First-principles data

With DD-RSH-CAM, we obtain for the $\mathrm{Rh_{Ge}}$ defect in cristobalite-like GeSe$_2$ in I$\bar{4}$2d, No. 122 a maximum stable charge state of 1 e and a lowest stable charge state of -3 e.

With rev-vdW-DF2, we obtain for the band of the bend of SiH bonded to three Si (8 modes per cell) at the reacting site after the step SiCl4(g) → SiCl3* + Cl* (at two bonded surface atoms (bare Si and bare Si)) on Si(110) covered with hydrogen except at the reacting site (computational cell 1.3 nm² in area) (remark: not checked against measurements; the product may have lower forms) an IR intensity per cell with the field normal to the surface of 4.1 km/mol.

With LAK on r2SCAN geometries, we obtain for InGaZnO$_4$:B (R3m) at a doping concentration of 7.7×10²⁰ cm⁻³ (6.25% of Zn replaced) (gallium and zinc occupying different crystal layers, neutral dopant superlattice, r2SCAN cell parameters of the undoped host, site symmetry m (C$_s$), SOC excluded) (remark: not checked against measurements; another form is close in energy, and other methods may prefer it) an E$_F$ − E$_C$ (rigid-band approximation, undoped host at the same electron concentration) of 0.971 eV and an electronic density of states at E$_F$ from the undoped band structure, rigidly filled with the same number of conduction electrons of 1.5e+21 per eV per cm³.

Calculations on the removal of one surface atom as H2O(g) on HCl-adsorbed a-HfO$_2$ (15.1 HCl/nm², initially bare surface) (periodic surface cell, 1.20 nm² in area) with RPBE//r2SCAN+rVV10 (remark: not checked against measurements; a rebuilt layer, which a real surface needn't reach; an upper bound; one patch of a glass that a learned potential made) yield an energy cost of removal at the easiest site found, with any ligands abstracted from the surface of 0.82 eV.